4H-SiC(0001):OH, with a 1:1 ratio of OH to top-layer Si atoms, ordered monolayer of the aminosilane C15H35NOSi (O-H* + R-SiMe2(NMe2) → O-SiMe2R* + HNMe2, R = 11-hydroxyundecyl), packing density 2.44 molecules/nm², 1 per supercell | optB88-vdW on rev-vdW-DF2 geometries (remark: this kind of calculation missed its lab check; on the hexagonally stacked one of this polytype's two terraces; such changes were mostly too negative; the uncoated slab has two close forms, which differ in work function) | surface-dipole contribution to the work function change on coating (vacuum-level step, no band bending) 0.62 eV